{"compound": "SrPdP", "space_group": "P-6m2", "system": "(11-20)-oriented surface, 10.2 Å film", "method": "MS-PBEl", "remark": "doubtful: it includes the strain energy of another functional's geometry", "surface formation energy [J m-2]": 1.0}
{"compound": "Mg₃Se₂Te", "space_group": "Cc", "system": "(010)-oriented surface, 19.4 Å film", "method": "PET-OMat-S (machine-learned potential)", "surface formation energy [J m-2]": 0.4}
{"compound": "La₄Pd₂Sn₅", "space_group": "C2/m", "system": "(110)-oriented surface, 8.6 Å film", "method": "vdW-DF-C09", "remark": "doubtful: it includes the strain energy of another functional's geometry", "surface formation energy [J m-2]": 1.3}
{"compound": "RbH₂OF", "space_group": "Pnma", "system": "(010)-oriented surface, 6.2 Å film", "method": "DFT (PBEsol)", "surface formation energy [J m-2]": 0.3}
{"compound": "Hf₃Rh₂PdGaAl₂", "space_group": "Amm2", "system": "(010)-oriented surface, 12.4 Å film", "method": "DFT (PBEsol)", "surface formation energy [J m-2]": 2.4}
{"compound": "TiNb", "space_group": "I4/mmm", "system": "(110)-oriented surface, 8.2 Å film", "method": "DFT (r2SCAN)", "surface formation energy [J m-2]": 2.0}
{"compound": "NiAgZn4", "space_group": "C2/m", "system": "(100) surface, 4.3 Å film", "method": "DFT (r2SCAN)", "surface formation energy [J m-2]": 1.1}
{"compound": "Cd₂HgO₃", "space_group": "Imm2", "system": "(010)-oriented surface, 21.7 Å film", "method": "DFT-LDA", "remark": "doubtful: it includes the strain energy of another functional's geometry", "surface formation energy [J m-2]": 0.9}
{"compound": "Fe₂NiGa", "space_group": "I4/mmm", "system": "(100)-oriented surface, 5.2 Å film", "method": "PET-OMat-S (machine-learned potential)", "surface formation energy [J m-2]": 2.0}
{"compound": "Zr2Ge", "space_group": "I4/mmm", "system": "(100) surface, 7.8 Å film", "method": "DFT (r2SCAN)", "surface formation energy [J m-2]": 1.9}
{"compound": "YCu₃P₂", "space_group": "P-3m1", "system": "(11-20)-oriented surface, 5.9 Å film", "method": "PET-OMat-S (machine-learned potential)", "surface formation energy [J m-2]": 1.0}
{"compound": "BiF3", "space_group": "Cmcm", "system": "(001) surface, 10.9 Å film", "method": "DFT (PBEsol)", "surface formation energy [J m-2]": 0.3}
{"compound": "YIr2P2", "space_group": "P4/nmm", "system": "(100) surface, 4.1 Å film", "method": "HISS", "remark": "doubtful: it includes the strain energy of another functional's geometry", "surface formation energy [J m-2]": 1.6}
{"compound": "YPd₃Au₄", "space_group": "Immm", "system": "(100)-oriented surface, 9.9 Å film", "method": "r²SCAN+SOC", "remark": "doubtful: it includes the strain energy of another functional's geometry", "surface formation energy [J m-2]": 1.4}
{"compound": "In₅GaAs₂Sb₄", "space_group": "C2", "system": "(100)-oriented surface, 13.4 Å film", "method": "DFT (r2SCAN)", "surface formation energy [J m-2]": 0.4}
{"compound": "CaPtPdGa₂", "space_group": "P4/nmm", "system": "(100)-oriented surface, 6.1 Å film", "method": "DFT-LDA", "remark": "doubtful: it includes the strain energy of another functional's geometry", "surface formation energy [J m-2]": 1.3}
{"compound": "Nb2WMo", "space_group": "P4/mmm", "system": "(110) surface, 6.8 Å film", "method": "r²SCAN+rVV10", "surface formation energy [J m-2]": 3.2}
{"compound": "AlNbO4", "space_group": "C2/c", "system": "(110) surface, 8.6 Å film", "method": "DFT (PBEsol)", "surface formation energy [J m-2]": 1.5}
{"compound": "ScV4Ru5", "space_group": "P4/mmm", "system": "(101) surface, 11.8 Å film", "method": "DFT (r2SCAN)", "surface formation energy [J m-2]": 2.7}
{"compound": "BaAsF", "space_group": "Cmcm", "system": "(001)-oriented surface, 10.8 Å film", "method": "SevenNet-l3i5 (machine-learned potential)", "surface formation energy [J m-2]": 0.3}
{"compound": "PtAu", "space_group": "Cmmm", "system": "(100)-oriented surface, 5.6 Å film", "method": "WC", "remark": "doubtful: it includes the strain energy of another functional's geometry", "surface formation energy [J m-2]": 2.0}
{"compound": "Cu₈Al₃", "space_group": "C2/m", "system": "(100)-oriented surface, 11.9 Å film", "method": "PET-OMat-S (machine-learned potential)", "surface formation energy [J m-2]": 1.7}
{"compound": "Ga₂Al", "space_group": "P4/mmm", "system": "(001)-oriented surface, 12.2 Å film", "method": "DFT-LDA", "surface formation energy [J m-2]": 0.6}
{"compound": "Au6In2Sn", "space_group": "C2/m", "system": "(010) surface, 8.0 Å film", "method": "DFT (r2SCAN)", "surface formation energy [J m-2]": 0.4}